crystal, functional, barrier height from the adsorbed reactant to the transition state [eV]
the reaction HCOO* → CO2* + H* on Rh(100), RPBE//rev-vdW-DF2, 0.87